tungsten titanium oxide (WTiO4) [Cmmm], under 4 GPa pressure | r2SCAN | mean density of states in a window of roughly ±0.2 eV centred on E_F: 0.576 states/eV per atom
Sc-Ta-Fe compound ScTaFe2 [Fm-3m] | PBEsol (remark: doubtful) | mean density of states in a window of roughly ±0.2 eV centred on E_F: 0.296 states/eV per atom | avg. Fermi velocity v_F: 2.527 10⁵ m/s
Ir-Pt compound IrPt [R-3m] | LAK | mean density of states in a window of roughly ±0.2 eV centred on E_F: 1.292 states/eV per atom | avg. Fermi velocity v_F: 4.889 10⁵ m/s
TiHfSe4 [P-6m2] | LDA (remark: doubtful) | mean density of states in a window of roughly ±0.2 eV centred on E_F: 0.343 states/eV per atom
Ta-Nb-W compound TaNbW2 [F-43m], under 6 GPa pressure | PBEsol | mean density of states in a window of roughly ±0.2 eV centred on E_F: 0.627 states/eV per atom | avg. Fermi velocity v_F: 7.454 10⁵ m/s
Lu-Y-Zr-Ta compound LuYZrTa [Pmm2], under 4 GPa pressure | PBEsol | mean density of states in a window of roughly ±0.2 eV centred on E_F: 0.909 states/eV per atom | avg. Fermi velocity v_F: 2.750 10⁵ m/s
FeNi3GaAl3 [P4mm] | PBE | mean density of states in a window of roughly ±0.2 eV centred on E_F: 0.577 states/eV per atom
NbWSTe3 [P3m1] | LAK | mean density of states in a window of roughly ±0.2 eV centred on E_F: 0.591 states/eV per atom
PbGeCS [P3m1], (0001) in-plane biaxial strain of -1.5% | PBE+D3(BJ) (remark: doubtful) | mean density of states in a window of roughly ±0.2 eV centred on E_F: 0.127 states/eV per atom
tantalum niobium molybdenum arsenide (TaNbMo2As4) [Pm] | PBEsol | mean density of states in a window of roughly ±0.2 eV centred on E_F: 0.571 states/eV per atom
Ti-W-Ru-Al compound TiWRuAl2 [I4mm] | PBEsol | mean density of states in a window of roughly ±0.2 eV centred on E_F: 0.727 states/eV per atom
CoNiZnSn [P4mm], +1.2% biaxial strain in the (001) plane | PBE | mean density of states in a window of roughly ±0.2 eV centred on E_F: 0.555 states/eV per atom | near-E_F spin polarization: 8.66 % | maximum site-projected spin moment: 0.729 μB | E(ε) − E(0): 2.283 meV per atom | half-trace of the in-plane stress tensor (compression negative): 2.116 GPa
RuAsI [P-6m2] | rev-vdW-DF2 | mean density of states in a window of roughly ±0.2 eV centred on E_F: 1.155 states/eV per atom
ZnZr2NiIn [Cmmm] | PBE | mean density of states in a window of roughly ±0.2 eV centred on E_F: 0.594 states/eV per atom
CrB-type yttrium monosilicide, (100) in-plane biaxial strain of +2.4% | MS2 | mean density of states in a window of roughly ±0.2 eV centred on E_F: 0.533 states/eV per atom | avg. Fermi velocity v_F: 4.412 10⁵ m/s
cubic SrNbO3, (001) in-plane biaxial strain of +0.5% | LDA+SOC | mean density of states in a window of roughly ±0.2 eV centred on E_F: 0.250 states/eV per atom
simple cubic elemental antimony, under 8 GPa pressure | r2SCAN+D3(BJ) (remark: doubtful) | mean density of states in a window of roughly ±0.2 eV centred on E_F: 0.390 states/eV per atom
VPtSSe3 [P3m1] | PBE | mean density of states in a window of roughly ±0.2 eV centred on E_F: 0.463 states/eV per atom | near-E_F spin polarization: 76.53 % | maximum site-projected spin moment: 1.348 μB
platinum nickel silicide (PtNi3Si4) [Pm] | r2SCAN | mean density of states in a window of roughly ±0.2 eV centred on E_F: 0.286 states/eV per atom
Mn-Zn compound MnZn [Pm-3m] | PBE | mean density of states in a window of roughly ±0.2 eV centred on E_F: 0.492 states/eV per atom | avg. Fermi velocity v_F: 2.884 10⁵ m/s | near-E_F spin polarization: -54.34 % | maximum site-projected spin moment: 2.770 μB; vs expt.: Mn0.50Zn0.50 (alloy, β1, CsCl type, Pm-3m): ordered moment = 3.4 μB (for Mn, canted, total Mn moment, neutron diffraction)
RbInCu2O4 [Amm2], on the lattice of KInCu2O4 | PBEsol (remark: doubtful) | mean density of states in a window of roughly ±0.2 eV centred on E_F: 0.327 states/eV per atom | near-E_F spin polarization: -21.35 %
Hf2S3Se [Cm], in the Mo2S3Se lattice | PBE+D3(BJ) | mean density of states in a window of roughly ±0.2 eV centred on E_F: 0.359 states/eV per atom
zirconium niobium nitride (ZrNbN2) [P-6m2], (0001) in-plane biaxial strain of +3% | r2SCAN | mean density of states in a window of roughly ±0.2 eV centred on E_F: 0.479 states/eV per atom | avg. Fermi velocity v_F: 4.024 10⁵ m/s | E(ε) − E(0): 38.25 meV per atom | half-trace of the in-plane stress tensor (compression negative): 16.83 GPa
In2Ga2SbBi3 [Pm], under biaxial strain of -3.6% in the (001) plane, other dimensions fixed | PBEsol (remark: doubtful) | mean density of states in a window of roughly ±0.2 eV centred on E_F: 0.298 states/eV per atom
rocksalt yttrium monoselenide, under biaxial strain of -3% in the (001) plane, other dimensions fixed | PBE | mean density of states in a window of roughly ±0.2 eV centred on E_F: 0.476 states/eV per atom | avg. Fermi velocity v_F: 8.531 10⁵ m/s | E(ε) − E(0): 32.23 meV per atom | half-trace of the in-plane stress tensor (compression negative): -7.818 GPa
Au4GeSiSb4 [Amm2] | r2SCAN | mean density of states in a window of roughly ±0.2 eV centred on E_F: 0.345 states/eV per atom
Mn-Co compound MnCo7 [P4/mmm] | PBE | mean density of states in a window of roughly ±0.2 eV centred on E_F: 1.410 states/eV per atom | near-E_F spin polarization: -27.22 % | maximum site-projected spin moment: 1.671 μB
HfSSe [P-6m2] | r2SCAN+rVV10 (remark: doubtful) | mean density of states in a window of roughly ±0.2 eV centred on E_F: 0.072 states/eV per atom
Sc-V-Bi compound Sc3V3Bi2 [Amm2], under 0.5 GPa pressure | PBEsol (remark: doubtful) | mean density of states in a window of roughly ±0.2 eV centred on E_F: 1.177 states/eV per atom
hafnium titanium silicide (HfTiSi4) [F222], [001] axis strained by +2%, remaining dimensions unchanged | PBE | mean density of states in a window of roughly ±0.2 eV centred on E_F: 0.359 states/eV per atom | E(ε) − E(0): 6.934 meV per atom | σ_uniaxial (tensile > 0): 7.099 GPa
Ni [Fm-3m] | AM05 | mean density of states in a window of roughly ±0.2 eV centred on E_F: 1.629 states/eV per atom | avg. Fermi velocity v_F: 2.939 10⁵ m/s | near-E_F spin polarization: -79.27 % | maximum site-projected spin moment: 0.662 μB; vs expt.: ordered moment = 0.6 μB (fcc, for Ni, 0 K, neutron diffraction)
linzhiite (iron disilicide) | PBE | mean density of states in a window of roughly ±0.2 eV centred on E_F: 0.379 states/eV per atom | avg. Fermi velocity v_F: 2.318 10⁵ m/s